DFT results

[r2SCAN+rVV10] Y2SnTe in P4/mmm: CIELAB lightness L* = 67, a* = 0.00, b* (CIELAB color) = 0.00, C* value in CIELAB color space = 0.00